DFT results

According to ωB97M-V//ωB97X-D3(BJ), the gas-phase dissociative ionization e⁻ + BBr3(SMe2) → BBr3⁺ + Me2S + 2 e⁻ (remark: not checked against measurements) has a thermodynamic threshold (T = 0 K) of 11.19 eV.
According to CCSD(T)//ωB97X-D3(BJ), gaseous MoCl2I (name: dichloroiodomolybdenum) (remark: not checked against measurements) has a vertical ionisation energy (VIE) of 8.72 eV, an IP_ad of 8.64 eV and an adiabatic electron affinity of 2.66 eV.
At the rev-vdW-DF2 level, Al(CH3)3I adsorbed on the Mo(110) surface (remark: an adsorbate has partly split; a pose with a barely broken bond is lower; some starts fell apart, so it may be short-lived) shows a net adsorbate charge (Bader partitioning of the electron density) of -0.57 e, a ΔWF on adsorption, 1.12 nm² per adsorbate of -0.66 eV and a harmonic ν_max of the adsorbate of 3015 cm⁻¹.
At the r2SCAN+rVV10 level, the reaction Cl* + H* → HCl(g) (recombinative desorption) at the two atoms of one dimer (Si-Cl and Si-H) on otherwise clean 2×1-reconstructed Si(001) with one C atom at the closest like top site that shares no bond with the site (2.36 nm² surface cell) shows a ZPE contribution to the reaction energy, taken to the separated products of -0.08 eV.
At the ωB97M-V//ωB97X-D3(BJ) level, the gas-phase dissociative electron attachment e⁻ + Sn(iPr)(NMe2)2 → Sn(NMe2)2 + iPr⁻ (remark: not checked against measurements) shows a thermodynamic threshold (T = 0 K) of 0.94 eV.
According to RPBE//r2SCAN+rVV10, the reaction C4H9S* + H2O → BuSH + OH* at a full inhibitor layer of butanethiol (bound by BuSH → C4H9S* + ½ H2; 5.7 per nm²) on bare Ru(0001) surface (1.57 nm² supercell) (remark: r2SCAN+rVV10 missed its lab check on layers' densities and losses) has an energy change of reaction from isolated reactants to adsorbed products of 1.74 eV, a reaction energy between isolated reactants and isolated products of 0.39 eV, a ΔE, separated reactants → separated products, annealed surface of 0.05 eV and a gaseous product desorption energy of -1.34 eV.
At the rev-vdW-DF2//r2SCAN+rVV10 level, the reaction SiCl2(g) + H* → SiHCl2* (insertion in a surface bond) at a surface Si atom on H-covered Si(110) (1.25 nm² surface cell) (remark: not checked against measurements) shows an E_ads of the unreacted molecule (negative = bound) of -0.49 eV and an E(product) − E(separated reactants) of -1.61 eV.
According to PBE0-D3(BJ)/SMD//B3LYP-D4 with no outer waters, the aqueous equilibrium [B(OH)4]⁻ + H3PO4 ⇌ [B(HPO4)(OH)2]⁻ + 2 H2O (ligand, in any protonation state: phosphate) (remark: not checked against measurements, and ωB97M-V/SMD's mean absolute error on binding constants is 8.1 log units) has a log K_eq at 25 °C of 12.7.
According to r2SCAN + dilute-defect thermodynamics, the point defect V_{Al} in Cu3Al in Pmmn, No. 59 (cell chosen so that a < b) (remark: this method missed its lab check on diffusion in compounds) has an effective defect formation energy E_f,eff from the local Arrhenius slope of concentration at 300 °C, stoichiometric compound of 1.52 eV, an apparent activation energy of defect formation at 300 °C for a 0.2 at.% Al excess of 1.78 eV and an apparent activation energy of defect formation at 300 °C for a 0.2 at.% Cu excess of 1.26 eV.
According to r2SCAN+rVV10, isolated Au atom on free-standing monolayer h-BN with a tetravacancy (one N and its 3 neighbours removed) whose 6 rim sites are occupied by O (remark: not checked against measurements) has a penetration barrier through the sheet from the landing site of 1.08 eV.
At the transition-state theory on optB88-vdW//r2SCAN+rVV10 level, the reaction Hf(NEtMe)4 → Hf(NEtMe)3* + NEtMe* (Hf(NEtMe)4 = tetrakis(ethylmethylamido)hafnium) at a full inhibitor layer of pyridine (bound by pyridine → C5H4N* + ½ H2; 4.7 per nm²) on bare W(110) surface (10 Pa gas pressure, 1.48 nm² cell) (remark: not checked against measurements; from a constrained structure, not a true saddle; the inhibitors move aside, over an unknown barrier; with estimated vibrations) shows a log10 k_fwd (k_fwd in s⁻¹, adsorbed reactant) at 250 °C of -44.3.
According to r2SCAN-D4//ωB97X-D3(BJ), the reaction Zn(CF3)(g) + e⁻ → Zn(g) + CF3⁺(g) + 2e⁻ (remark: not checked against measurements) has a thermodynamic threshold (T = 0 K) of 9.88 eV.